Computed values

amorphous Si3N4 with 4.3 NH2/nm² and 4.3 NH/nm² vs amorphous SiO2 with 4.1 OH/nm², initial uptake of tricarbonyl(trimethylenemethane)ruthenium after the inhibitor trimethoxy(propyl)silane (100 Pa; a layer with a one-molecule gap in each cell wherever it stays), precursor at 10 Pa
functional: transition-state theory on optB88-vdW//r2SCAN+rVV10 (no better than guessing on published processes)
remark: r2SCAN+rVV10 missed its lab check on sticking probabilities; first steps on ideal surfaces, not a film's selectivity; one patch of a glass that a learned potential made; the limits are for a further step that takes 1 s or no time; the reference surface relaxed to a lower form; the slab has a lower form; this approach missed its lab check on selectivity
lower limit of log10 of the uptake rate on Si3N4 over that on SiO2 at 150 °C: -7.1
lower limit of log10 of the uptake rate on Si3N4 over that on SiO2 at 250 °C: -2.3
lower limit of log10 of the uptake rate on Si3N4 over that on SiO2 at 350 °C: -1.7
upper limit of the base-10 logarithm of the uptake rate on Si3N4 relative to SiO2 at 150 °C: -2.3
upper limit of the base-10 logarithm of the uptake rate on Si3N4 relative to SiO2 at 250 °C: 7.1
upper limit of the base-10 logarithm of the uptake rate on Si3N4 relative to SiO2 at 350 °C: 6.2